According to RPBE, HfTiO4 [I-4m2] has a hole effective mass mh* harmonically averaged over directions of 2.792 m_0.
At the PBEsol level, H2CdGeO4 [Pm] shows a hole effective mass mh* harmonically averaged over directions of 1.512 m_0, a VRH shear modulus G of 61.39 GPa and an aggregate Young's modulus Y (VRH) of 160.2 GPa.
At the r²SCAN level, Ge2Sc2Te5 [P-3m1, No. 164] shows a hole effective mass mh* harmonically averaged over directions of 0.400 m_0.
According to r²SCAN, CaAl2HfO6 [P4/mmm, No. 123] has a hole effective mass mh* harmonically averaged over directions of 0.828 m_0.
According to r²SCAN, Ge2Sn3SiN8 [Pm] (-0.75% biaxial strain in the (100) plane) (remark: doubtful) has a hole effective mass mh* harmonically averaged over directions of 1.942 m_0.
At the PBEsol level, SnGeSi2O8 [C2/m, No. 12] shows a hole effective mass mh* harmonically averaged over directions of 1.321 m_0.
According to LAK, CsSnClI2 [Pmmm, No. 47] (-1.5% strain applied along the [010] axis) has a hole effective mass mh* harmonically averaged over directions of 0.393 m_0.
At the r²SCAN+D4 level, delta-MgB2H8 (under biaxial strain of +1% in the (100) plane, other dimensions fixed) shows a hole effective mass mh* harmonically averaged over directions of 1.911 m_0, an E(ε) − E(0) of 0.102 meV per atom and a mean in-plane stress σ∥ (positive = tensile) of 0.661 GPa.